{"compound": "NiPo(10-10)", "space_group": "P63/mmc", "system": "t_film = 14.4 Å", "method": "v2-sregTM", "density of states within about 0.2 eV of the Fermi level [states/eV per atom]": 0.671}
{"compound": "Nb2CuZn3(10-10)", "space_group": "P63/mmc", "system": "t_film = 8.7 Å", "method": "BEEF-vdW", "density of states within about 0.2 eV of the Fermi level [states/eV per atom]": 0.627}
{"compound": "NbNi2Si2", "space_group": "I4/mmm", "system": "(100) surface, 3.6 Å film", "method": "r2SCAN meta-GGA", "density of states within about 0.2 eV of the Fermi level [states/eV per atom]": 0.936}
{"compound": "AuAg5(10-10)", "space_group": "P-62m", "system": "t_film = 17.1 Å", "method": "r2SCAN meta-GGA", "remark": "doubtful", "density of states within about 0.2 eV of the Fermi level [states/eV per atom]": 0.245}
{"compound": "CaIr2SiGe(100)", "space_group": "P4/nmm", "system": "t_film = 8.3 Å", "method": "DFT-LDA", "density of states within about 0.2 eV of the Fermi level [states/eV per atom]": 0.446}
{"compound": "CuZnBi(110)", "space_group": "F-43m", "system": "t_film = 10.9 Å", "method": "HSE06 hybrid DFT", "density of states within about 0.2 eV of the Fermi level [states/eV per atom]": 0.288}
{"compound": "Pd4CuSn(010)", "space_group": "C2/m", "system": "t_film = 8.6 Å", "method": "BEEF-vdW", "density of states within about 0.2 eV of the Fermi level [states/eV per atom]": 0.423}
{"compound": "CoPtCu4(10-10)", "space_group": "P-3m1", "system": "t_film = 4.5 Å", "method": "DFT (PBEsol)", "density of states within about 0.2 eV of the Fermi level [states/eV per atom]": 0.769, "spin polarisation near the Fermi level [%]": -42.00, "largest spin moment on one atom [μB]": 1.720}